Computed values

Zn diffusion along the coincidence interface of Ru(0001) with O-terminated α-quartz SiO2(0001), coincidence-site match of 13:4 surface cells, θ = 13.9°, SiO₂ strain -0.9%, -0.9% by r²SCAN (remark: this method missed its lab check; an idealized interface; metastable, as the host can rebuild around the defect) -> energy of the Zn interstitial or interstitialcy above the most stable state of Zn there 0.00 eV